crystal, case, functional, remark, result
amorphous InGaZnO4 with 6.9 OH per nm², "band of the O-H stretch of hydrogen-bonded OH bonded to Ga and In (one mode per cell) at the reacting site before the step O-H* + O-SiH2(NHtBu)* → (O)2SiH2* + tBuNH2 (earlier: SiH2(NHtBu)2 binds at O-H and loses NHtBu as tBuNH2), 1.2 nm² cell", PBEsol, "not checked against measurements; one small patch, and a learned potential made the glass; rough, from few k-points", sum of the two in-plane components of the infrared intensity per cell 2000 km/mol
hydroxylated (101) face of α-cristobalite SiO2 with 4.9 OH nm⁻² present as single silanols, "band of the Hf-O stretch of O bonded to Hf and Zn (mixed with the motion of the slab's own bonds; one mode per cell) at the reacting site after the step Zn-O-H* + Hf(NMe2)4 → Zn-O-Hf(NMe2)3* + HNMe2 (earlier: ZnMe2 binds at O-H and loses Me as CH4, then H2O replaces the grafted group's Me with OH, releasing CH4), 1.6 nm² cell", PBEsol, "not checked against measurements; the product may have lower forms; less sure, as it couples to atoms that were held", IR intensity per cell from the dynamic dipole normal to the surface 220 km/mol
"Ru(0001) + 1/4 ML O (hcp hollows, 2×2)", "band of the symmetric Ru-O stretch of O bonded to three Ru (4 modes per cell), 1.0 nm² cell", rev-vdW-DF2, not checked against measurements, IR intensity per cell from the dynamic dipole normal to the surface 13 km/mol
"NH2/H-terminated GaN(10-10) (one NH2 on each surface Ga, one H on each surface N)", "band of the wag of NH2 bonded to Ga (4 modes per cell) at the reacting site before the step N-H* + HfCl4 → N-HfCl3* + HCl, 1.0 nm² cell", rev-vdW-DF2, not checked against measurements, IR intensity per cell from the dynamic dipole normal to the surface 18 km/mol
"hydroxylated α-Al2O3(0001), with 15.3 bridging OH per nm²", "band of the Hf-O stretch of O bonded to two Al and Hf (mixed with the Al-O stretch of O bonded to two Al and Hf; one mode per cell) at the reacting site before the step O-HfCl3* + H2O → O-HfCl2(OH)* + HCl (earlier: HfCl4 binds at O-H and loses Cl as HCl), 1.4 nm² cell", rev-vdW-DF2, not checked against measurements, IR intensity per cell from the dynamic dipole normal to the surface 120 km/mol
adsorbate-free Mo(110), "band of the symmetric C-H stretch of CH3 bonded to Pt (one mode per cell) at the reacting site after the step Pt(MeCp)Me3 → Pt(MeCp)Me2* + Me*, 1.1 nm² cell", r2SCAN+rVV10, "not checked against measurements; other bonds also changed, which the equation doesn't show; the product may have lower forms", IR intensity per cell from the dynamic dipole normal to the surface 28 km/mol
adsorbate-free Ir(111), "band of the symmetric N-C stretch of CH3 bonded to N (one mode per cell) at the reacting site before the step SiMe3* → SiMe2* + Me* (earlier: SiMe3(NMe2) dissociates at its bond to NMe2), 1.0 nm² cell", r2SCAN+rVV10, not checked against measurements, IR intensity per cell from the dynamic dipole normal to the surface 3.9 km/mol
"hydroxylated monoclinic HfO2(-111), with 2.3 terminal OH and 2.3 bridging OH per nm²", "band of the C-C stretch of CH3 bonded to C (2 modes per cell) at the reacting site after the step O-H* + GaEt3 → O-GaEt2* + C2H6, 1.3 nm² cell", PBEsol, not checked against measurements; the product may have lower forms, IR intensity per cell from the dynamic dipole normal to the surface 0.3 km/mol